First-principles data

gaseous RuH(Me-amd)2(CH3)(CO), Me-amd: N,N'-dimethylacetamidinate | ωB97X-D3(BJ) (remark: a species has a lower, rearranged form) | permanent electric dipole moment (μ): 3.77 D
gaseous Ta(SiH3)(CO)4 | ωB97X-D3(BJ) | permanent electric dipole moment (μ): 3.43 D
gaseous RhH(hfac)Cl(CO), hfac: hexafluoroacetylacetonate | ωB97X-D3(BJ) | permanent electric dipole moment (μ): 3.00 D
gaseous Mo(C11H19N2)4 (C11H19N2 has SMILES CC(C)(C)c1cc(C(C)(C)C)[n-]n1), from the crystal with space group C2/c, 2 formula units per primitive cell | rev-vdW-DF2 | net dipole moment: 0.00 D | mean Mo–N bond distance: 2.146 Å
gaseous In((CH3)3CNH)Cl2 | ωB97X-D3(BJ) | permanent electric dipole moment (μ): 3.75 D
gaseous Sn(CH3NCH2)(N(CH3)2)3 | ωB97X-D3(BJ) | permanent electric dipole moment (μ): 1.16 D
gaseous Ru(CH2CHCH2)(HCOO)(cod), cod: 1,5-cyclooctadiene | ωB97X-D3(BJ) | permanent electric dipole moment (μ): 1.90 D
gaseous Sc(Me-amd)2I, Me-amd: N,N'-dimethylacetamidinate | ωB97X-D3(BJ) | permanent electric dipole moment (μ): 4.48 D
gaseous WO(CH3O)3F | ωB97X-D3(BJ) | permanent electric dipole moment (μ): 2.22 D
gaseous In(CH3O)2Cl | ωB97X-D3(BJ) | permanent electric dipole moment (μ): 0.31 D
gaseous Fe(C11H16BO2)(C5H5) (C11H16BO2 has SMILES CC1(C)OB([c-]2cccc2)OC1(C)C), from the P21/c crystal, 4 f.u. per primitive cell | rev-vdW-DF2 | net dipole moment: 1.64 D | mean Fe–C bond distance: 2.035 Å
gaseous triplet Ru(cymene)(SiH3)2, cymene: p-cymene | ωB97X-D3(BJ) (remark: a species has a lower, rearranged form; a species is a high-lying triplet, not what would really form) | permanent electric dipole moment (μ): 6.73 D
gaseous TaCl4F | ωB97X-D3(BJ) | permanent electric dipole moment (μ): 0.07 D
gaseous WO(SiHCl2)F3 | ωB97X-D3(BJ) | permanent electric dipole moment (μ): 0.80 D
gaseous La(C12H19N2)3 (C12H19N2 has SMILES CC(C)N=C(C#CC1CC1)[N-]C(C)C), from the crystal with space group P-1, 2 formula units per primitive cell, hypothetical packing copied from the Ho analogue, an ordered model of a disordered crystal | rev-vdW-DF2 | net dipole moment: 3.80 D | mean La–N bond distance: 2.525 Å
gaseous NbHCpI(CO)3 | ωB97X-D3(BJ) | permanent electric dipole moment (μ): 5.47 D
gaseous MoBrCl3 | ωB97X-D3(BJ) | permanent electric dipole moment (μ): 0.08 D
gaseous HfH2(CH3O)2 | ωB97X-D3(BJ) | permanent electric dipole moment (μ): 3.27 D
gaseous B(OH)3 | ωB97X-D3(BJ) | permanent electric dipole moment (μ): 0.00 D
gaseous MnCp(CO)(CNMe), name: carbonyl(cyclopentadienyl)(methyl isocyanide)manganese | ωB97M-V without VV10//ωB97X-D3(BJ) (remark: a ground state's spin is unsure) | magnitude of the dipole moment: 5.71 D
gaseous Cr(C13H15)2 (C13H15 has SMILES CC(C)(C)[c-]1ccc2ccccc21), from the P21/c crystal, 2 f.u. per primitive cell | rev-vdW-DF2 | net dipole moment: 0.00 D | lowest harmonic vibrational frequency: 18 1/cm | mean Cr–C bond distance: 2.298 Å
gaseous C18H54AsN3Si6 (SMILES C[Si](C)(C)N([As](N([Si](C)(C)C)[Si](C)(C)C)N([Si](C)(C)C)[Si](C)(C)C)[Si](C)(C)C), from the crystal with space group P21/c, Z = 4 per primitive cell, ordered model of the disordered structure | rev-vdW-DF2 | net dipole moment: 0.64 D | mean As–N bond distance: 1.934 Å | mean Si–N bond distance: 1.774 Å | mean Si–C bond distance: 1.887 Å
gaseous PH(NEtMe)2, name: bis(ethylmethylamino)phosphine | ωB97M-V without VV10//ωB97X-D3(BJ) | magnitude of the dipole moment: 1.83 D
gaseous W(N(CH3)2)(SiH3O)F4 | ωB97X-V | permanent electric dipole moment (μ): 5.37 D